{"compound": "baddeleyite-type hafnium dioxide", "system": "Ir-on-Hf substitution, charge +2, spin 3/2, about C1 symmetry, nucleus: Hf with 7 O at 2.03 to 2.23 Å, 3.21 Å from the atom with the most spin", "method": "hybrid DFT (HSE06)", "remark": "hardly checked against measurements for such a metal; the ground state is unsure; the isotropic part lacks core polarization", "¹⁷⁷Hf HFC principal value A_ii (lowest in magnitude) [MHz]": 5.15, "principal component of A(¹⁷⁷Hf) with the second-largest magnitude [MHz]": 5.49, "largest-magnitude principal value of the ¹⁷⁷Hf hyperfine tensor [MHz]": 7.95}
{"compound": "sapphire (aluminium oxide)", "system": "complex formed by a Hf-on-Al substitution and a N-on-O substitution, charge +1, spin 1/2, about C1 symmetry, nucleus: Hf with 5 O at 1.97 to 2.14 Å and 1 N at 2.16 Å, part of the defect, 2.16 Å from the atom with the most spin", "method": "hybrid DFT (HSE06)", "remark": "the isotropic part lacks core polarization", "¹⁷⁷Hf HFC principal value A_ii (lowest in magnitude) [MHz]": 33.7, "principal component of A(¹⁷⁷Hf) with the second-largest magnitude [MHz]": 34.5, "largest-magnitude principal value of the ¹⁷⁷Hf hyperfine tensor [MHz]": 63.7}
{"compound": "HZO", "space_group": "Pc", "system": "complex formed by a F-on-O substitution and a Ti-on-Hf substitution, polar orthorhombic phase, Hf and Zr in alternate (001) planes, charge 0, spin 1/2, on the O site with 2 Hf and 1 Zr at a mean 2.11 Å, about C1 symmetry, nucleus: Hf with 7 O at 2.02 to 2.29 Å, 3.72 Å from the atom with the most spin", "method": "hybrid DFT (HSE06)", "remark": "hardly checked against measurements for such a metal; the isotropic part lacks core polarization", "¹⁷⁷Hf HFC principal value A_ii (lowest in magnitude) [MHz]": -0.75, "principal component of A(¹⁷⁷Hf) with the second-largest magnitude [MHz]": -0.82, "largest-magnitude principal value of the ¹⁷⁷Hf hyperfine tensor [MHz]": -1.11}
{"compound": "hafnium orthosilicate", "space_group": "I41/amd", "system": "complex formed by a Si antisite on the Hf site and a Si antisite on the Hf site, charge +1, spin 1/2, about C1 symmetry, nucleus: Hf with 8 O at 1.98 to 2.35 Å, 2.35 Å from the atom with the most spin", "method": "hybrid DFT (HSE06)", "remark": "the isotropic part lacks core polarization", "¹⁷⁷Hf HFC principal value A_ii (lowest in magnitude) [MHz]": -11.3, "principal component of A(¹⁷⁷Hf) with the second-largest magnitude [MHz]": -11.7, "largest-magnitude principal value of the ¹⁷⁷Hf hyperfine tensor [MHz]": -12.9}